{"formula": "pre-reaction complex of the gas-phase protolysis AlCl3 + CH3CH2OH → Al(CH3CH2O)Cl2 + HCl", "case": "singlet", "xc": "PBE0-D3(BJ)//ωB97X-D3(BJ)", "remark": "not checked against measurements", "enthalpy at 298 K with respect to the infinitely separated reactants [kJ/mol]": -134.8}
{"formula": "cubic carbon (C)", "sg": "Fd-3m", "case": "complex of nitrogen at a substitutional site and sulfur at a substitutional site, charge +1, atom: S with 3 C at 1.67 to 1.68 Å and 1 N at 2.15 Å, part of the defect", "xc": "r²SCAN ΔSCF", "remark": "such values missed their lab check, which had only other elements; one k-point can split like atoms by about 0.3 eV", "S 2p core-level binding energy shift relative to substitutional S on the C site in charge state +2 [eV]": -3.70, "initial-state contribution to the S 2p core-level shift relative to substitutional S on the C site in charge state +2 [eV]": -4.01, "final-state screening term in ΔE_B(S 2p) relative to S_C(q = +2) [eV]": 0.31}
{"formula": "amorphous SrTiO3 network", "case": "reaction Ti-O + H2 → Ti-H + H-O of one molecule with one Ti-O bond, at one 1.99 Å bond picked as typical, with the attacked Ti bonded to 5 O, and the leaving O to 2 Ti and 2 Sr at angles of 86°, 97° and 101° to the bond", "xc": "r²SCAN+rVV10", "remark": "barely checked against measurements; a learned potential made the glass; other bonds change too; probably about 0.2 eV too low, to judge by coupled cluster on molecules; the search is unsure in glasses with a metal; reducing the cations instead may be far more favourable; includes the molecule's move from another atom, where it may react more easily", "transition-state energy above the molecule's lowest state beside the bond [eV]": 1.26}
{"formula": "Al(C2H5)(EtCp) adsorbed on Al/Ru-terminated RuAl(110)", "xc": "optB88-vdW//rev-vdW-DF2", "remark": "the same calculation in rev-vdW-DF2 missed its lab check; an adsorbate's ring lies on the surface, and has nearly left its metal; some starts fell apart, so it may be short-lived", "formation energy referenced to solid Al and gas-phase CH4 and H2 [eV]": 5.39}
{"formula": "uncoated rutile-phase TiO2(110)", "case": "ordered monolayer of the thiol C7H8S (R-SH → RS* + H*, R = benzyl, H* on a surface anion), 2.61 molecules per nm², 1 per cell", "xc": "BEEF-vdW on rev-vdW-DF2 geometries", "remark": "not checked against measurements; sensitive to the slab's thickness", "reaction energy per molecule relative to the uncoated surface and gas-phase molecules (negative = favorable) [eV]": -0.65}
{"formula": "reaction Hf(NH3)Cp2* → Hf(NH2)Cp2* + H* on Hf/N-terminated HfN(100)", "xc": "rev-vdW-DF2", "remark": "the barrier may be far too high, as the path may not begin at the reactant's lowest pose; DFT didn't follow the whole path", "length of the breaking N-H bond in the transition state [Å]": 1.37, "ν‡ (magnitude of the imaginary frequency, fixed slab) [1/cm]": 1465, "total net Bader charge of the adsorbed species in the TS geometry [e]": -0.87, "zero-point vibrational energy correction to the forward reaction barrier [eV]": -0.18}
{"formula": "Langmuir–Hinshelwood step WCl5* + AlH3Cl* → WHCl5* + AlH2Cl* on W(110)", "xc": "harmonic transition-state theory on r²SCAN+rVV10//rev-vdW-DF2", "remark": "the same calculation in rev-vdW-DF2 missed its lab check on barriers; a pose with a barely broken bond is lower; the path's real top is probably higher; only an estimate, as no saddle converged", "log10 of the reverse rate coefficient in s⁻¹ per surface site at 300 °C, for unit coverages of the reacting species": 12.6}
{"formula": "•Si≡Si_2O defect in the near-interface region of HfO2/SiO2 on (001)-oriented Si (structural model 2)", "case": "0.5 Å into the Si from interface 1, the upper (001) face of Si against SiO2, total charge 0, reaction: Si• + NH3 → Si-NH2 + H", "xc": "LC-ωPBE", "remark": "one path at one site in one model; the bonds that change differ from those named; the released atom ends up bonded, not free; not checked against measurements", "reverse reaction barrier [eV]": 1.75}
{"formula": "amorphous oxide with a metal composition of In:Ga:Zn = 1:2:1", "case": "O atom (bonded to 3 In; 3.22 Å from the defect) at an O vacancy holding one H (charge -1; as H on metal; the missing O was bonded to 2 In, 1 Ga and 1 Zn; nearest metals Zn at 1.9 Å, In at 2.3 Å, In at 2.3 Å, Ga at 2.5 Å and In at 3.4 Å)", "xc": "r2SCAN", "remark": "such values missed their lab check; a learned potential made the glass; it may ionize in a larger cell; metals trap two of the electrons, and in HSE06 such forms are almost never as stable as charge +1", "NQCC C_Q for ¹⁷O [MHz]": 4.36, "η (EFG)": 0.14}
{"formula": "monoclinic zirconium dioxide", "sg": "P21/c", "case": "complex of magnesium on the zirconium site and a missing oxygen atom, charge +1, spin 1/2, on the O site with 3 Zr at a mean 2.09 Å, about C1 symmetry, nucleus: Mg with 6 O at 2.06 to 2.19 Å, part of the defect, 2.19 Å from the atom with the most spin", "xc": "HSE06", "remark": "this charge is never the stable one; the isotropic part lacks core polarization", "²⁵Mg A-tensor eigenvalue closest to zero [MHz]": 1.74, "²⁵Mg A-tensor eigenvalue ranked second by absolute value [MHz]": 2.73, "²⁵Mg principal hyperfine coupling constant of largest magnitude [MHz]": 2.79}
{"formula": "monoclinic gallium(III) oxide", "case": "complex of calcium on the gallium site and a missing gallium atom, on the Ga site with 4 O neighbours at a mean 1.84 Å and the Ga site with 4 O neighbours at a mean 1.84 Å, net spin 4 μB at charge +2 and 3 μB at charge +1, in a metastable form at charge +1", "xc": "DD-r²SCAN", "remark": "it has rearranged away from the named sites; one charge is never the lowest (negative U); the same atoms are lower as another defect; the spin is unsure", "generalised configuration coordinate offset ΔQ between the +2 and +1 charge states [amu^½ Å]": 2.64, "largest shift in atomic position between the relaxed +2 and +1 charge states [Å]": 0.19}
{"formula": "amorphous In-Ga oxide (In:Ga = 1:2)", "case": "Ga atom (bonded to 4 O; 3.63 Å from the defect) at an O vacancy holding one H (charge -1; as H on metal; the missing O was bonded to 2 Ga; nearest metals Ga at 1.4 Å, Ga at 1.7 Å, Ga at 2.6 Å, In at 2.9 Å and In at 3.5 Å)", "xc": "HSE06 on r²SCAN geometries", "remark": "such values missed their lab check; a learned potential made the glass; metals trap two of the electrons, and in HSE06 such forms are almost never as stable as charge +1", "⁷¹Ga quadrupolar coupling constant C_Q [MHz]": 21.0}
{"formula": "gas-phase dissociative ionization e⁻ + Ti(OMe)4(AsH3) → Ti(OMe)4 + AsH3⁺ + 2 e⁻", "xc": "PBE0-D3(BJ)//ωB97X-D3(BJ)", "remark": "not checked against measurements", "0 K thermochemical threshold energy [eV]": 9.81}
{"formula": "Nb4N3", "sg": "I4/mmm", "case": "Mg on Nb's site, the lowest of the inequivalent sites", "xc": "PBEsol on r²SCAN geometries", "remark": "not checked against measurements", "solution energy of Mg relative to bulk Mg and bulk Nb [eV]": 0.50}
{"formula": "arsenic on the silicon site near the Si4O5N2/silicon(001) interface", "case": "1.6 Å into the amorphous Si4O5N2 from interface 2, at a site bonded to 1 N + 3 O", "xc": "HISS", "remark": "one site in one model; shallow levels aren't counted; includes a wider rearrangement of the stack", "stable defect charge at E_F − E_V = 0, with E_V that of Si [e]": 1, "stable charge state at the Si CBM [e]": 0.00}
{"formula": "ZnO(0001) (wurtzite, hydroxylated, 5.6 bridging OH/nm²)", "case": "surface Zn atom (bonded to 4 O; 1.3 Å below the adsorbate-free surface's top heavy atom) beside the adsorbed product of the step OH* + N2H4 → NHNH2* + H2O, coverage 0.92 per nm²", "xc": "HSE06 ΔSCF on r²SCAN+rVV10 geometries", "remark": "the slab has an unscreened polarization field; the slab's own field lowers the top's lines by roughly 0.2 eV against the substrate's; the product may have lower forms", "zinc 2p3/2 core-electron binding energy shift (ΔCEBE) from the same level in the substrate [eV]": 0.80}
{"formula": "fluorine-passivated Si(100)-2×1 surface with a single F on every dimer atom", "case": "surface Si atom (bonded to F and 2 Si, and to O of the adsorbate; 1.4 Å below the adsorbate-free surface's top heavy atom) beside reacted HCOOH (inserted into a surface Si-Si bond), coverage 0.85 per nm²", "xc": "PBEsol ΔSCF on r²SCAN+rVV10 geometries", "remark": "other products may be lower", "Si 2p3/2 core-level binding energy (CLBE, from the surface's pre-adsorption vacuum level, aligned to one measured peak) [eV]": 107.32, "silicon 2p3/2 core-electron binding energy shift (ΔCEBE) from the same level in the substrate [eV]": 1.68}
{"formula": "P-doped 2H-WSe2 (P63/mmc) with 2.08% of Se sites substituted (6.7×10²⁰ cm⁻³)", "case": "bulk layered crystal, periodic array of neutral dopants, at the undoped r2SCAN+rVV10 lattice, no spin-orbit coupling", "xc": "r²SCAN on r²SCAN+rVV10 geometries", "remark": "not checked against measurements", "doping-induced shift of the lowest sublevel of the split valence band edge [eV]": -0.564, "spectral weight of the lowest sublevel of the split valence band edge [%]": 10, "valence band edge shift due to doping (second split component from the bottom) [eV]": 0.117, "Bloch spectral weight of the second level of the split VBM in order of increasing energy [%]": 89}
{"formula": "fluorinated (-111)-oriented slab of monoclinic ZrO2 with 18.0 × 10¹⁴ fluorine atoms per cm²", "case": "reaction Zr* + 4 F* + 2 PEt3(g) → Zr vacancy + ZrF4(PEt3)2(g) at a top Zr atom (originally bonded to 6 F; already out on the surface, 6.4 Å from its lattice site), in a rebuilt form of the surface, 1.33 nm² cell", "xc": "ωB97M-V//r²SCAN+rVV10", "remark": "not checked against measurements; the surface has many rebuilt forms, and lower ones may exist; the surface is metastable, as it has a lower form", "total reaction energy per atom removed [eV]": 0.74}
{"formula": "w-aluminum nitride", "case": "complex of titanium on the aluminum site and zinc on the aluminum site, charge +1, spin 1/2, about Cs symmetry, nucleus: Al with 4 N at 1.87 to 1.91 Å, 1.91 Å from the atom with the most spin", "xc": "PBEsol on HSE06 geometries", "remark": "the isotropic part lacks core polarization", "²⁷Al isotropic hyperfine coupling constant [MHz]": -15.3, "²⁷Al anisotropic hyperfine constant b (A∥ = a + 2b) [MHz]": 0.85}
{"formula": "wurtzite gallium(III) nitride", "sg": "P63mc", "case": "molybdenum on the gallium site, charge +2, spin 1/2, about Cs symmetry, nucleus: N with 1 Mo at 1.93 Å and 3 Ga at 2.03 Å, 1.93 Å from the atom with the most spin", "xc": "PBEsol on HSE06 geometries", "isotropic part of the nitrogen-14 hyperfine tensor [MHz]": -2.21, "axial part b of the ¹⁴N hyperfine interaction (A∥ = a_iso + 2b) [MHz]": 2.46, "¹⁴N NQCC [MHz]": 0.73, "Voronoi atomic spin population ρ [electrons]": 0.050}
{"formula": "α-AlF3(01-12) with one extra AlF3 formula unit", "case": "reaction Al(CH3CN)2* + 3 F* → AlF3(CH3CN)2(g) at the added Al atom (originally bonded to 5 F), 1.92 nm² cell", "xc": "HSE06-D3(BJ)//r²SCAN+rVV10", "remark": "not checked against measurements; a state may be metastable", "energy required for desorption of the etch product [eV]": 3.74}
{"formula": "oxalic-acid-induced cleavage of the Zn-O bond in the Zn(OH)(H2O)2-OZn(OH)(H2O)2 cluster model of an In, Ga, Zn or Sn oxide (e.g. IGZO or ITO), in aqueous solution", "case": "3 further explicit waters, etchant at 1 mol/L, a path on which the metal first binds the new group", "xc": "r²SCAN-D4/SMD//B3LYP-D4", "remark": "this method missed its lab check; includes the metal's uptake of water; the metal may hold too few waters; forms with a further bridge, which can be much lower, were left out", "Gibbs free energy of the first transition state (Zn-O bond formation) relative to the separated reactants at 25 °C [kJ/mol]": -78.5}
{"formula": "3C-silicon carbide", "sg": "F-43m", "case": "complex of aluminum on the silicon site and a carbon-on-silicon antisite defect, 3C polytype, charge 0, spin 1/2, about Cs symmetry, nucleus: Al with 4 C at 1.95 to 2.19 Å, part of the defect, 2.19 Å from the atom with the most spin", "xc": "DD-PBE0 on HSE06 geometries", "remark": "the isotropic part lacks core polarization", "²⁷Al isotropic hyperfine coupling constant [MHz]": -37.1, "²⁷Al anisotropic hyperfine constant b (A∥ = a + 2b) [MHz]": 11.7}